* trigonal ZrPd$_{2}$O$_{6}$ (space group P-31m, trigonal), -0.5% uniaxial deformation along [1-100]: DFT-r2SCAN mean transverse strain 0.196 %
* kesterite-type Cu$_{2}$ZnSnSe$_{4}$, -3% uniaxial deformation along [001]: DFT-r2SCAN mean transverse strain 1.173 %